Computed values

At the the study of a defect in HSE06 (with r2SCAN+rVV10's lattice and size correction) level, a Cl_S center in K₂MgP₂S₆ (space group P2₁/c, #14) shows a dopant donor level below the conduction-band bottom, by HSE06 of 2.52 eV, a defect's acceptor level by HSE06, above the valence-band top of 1.76 eV and a defect's deepest level by HSE06, from the nearer band edge of 1.76 eV.
At the r2SCAN+rVV10 level, 1T-TiSeS (space group P3m1, #156) shows a net magnetic moment of 0.00 μB per atom.
At the PBEsol level, Pa4Ge3 (space group I-43d) shows a formation energy of -0.38 eV per atom.
At the r²SCAN level, YCo (space group Pm3̄m, #221) shows a bulk modulus of 73 GPa.
At the HSE06 level, RbCoO2 (space group I-42d) shows a net magnetic moment of 0.00 μB per atom.
According to r²SCAN, the (0 1 3) surface plane of Sc₂TeS₂ (space group Fddd, #70) has an ionization potential of 5.40 eV.
At the r²SCAN level, the (001) surface of Si2BP (space group I-42d) shows a surface energy of 1.74 J/m².
At the r²SCAN level, Al₂WO₆ (space group P3̄1m, #162) shows a density of 6.62 g/cm³, an energy above competing phases of 35 meV/atom and a cohesive energy of 6.41 eV/atom.
At the r²SCAN level, anti-Ruddlesden-Popper Sr4Sb2O (space group I4/mmm) shows a formation energy of -1.82 eV per atom.
According to r2SCAN+rVV10, InGeAsS (space group P6₃mc, #186) has an energy above competing phases of 49 meV/atom.
According to HSE06+D3, Rb₂WSb₆O₁₈(IO₃)₂ (space group P3̄m1, #164) has a theoretical band gap of 4.02 eV.
According to r2SCAN+rVV10, Cs₂Mg₂₅H₅₂ (space group P1, #1) has a density of 1.72 g/cm³, an energy above competing phases of 17 meV/atom and a cohesive energy of 2.40 eV/atom.
According to HSE06, Sr₃MgGe₅O₁₄ (space group P321, #150) has a theoretical band gap of 4.84 eV.
According to r2SCAN+rVV10, Cs₂Ge₂SiO₇ (space group Pmn2₁, #31) has a bulk modulus of 65 GPa.
According to HSE06, rubidium sesquioxide (space group P1, #1) has a theoretical band gap of 0.00 eV.
According to r²SCAN, the (0001) surface plane of Al₂Nb₆O₁₁ (space group P3̄m1, #164) (remark: on (0001), C next to Al, H to Al and O) has a barrier to splitting gaseous CH4 in r2SCAN of 0.97 eV, a barrier to splitting adsorbed CH4 in r2SCAN of 1.19 eV and a transition-state energy for splitting CH4 in r2SCAN of 0.97 eV.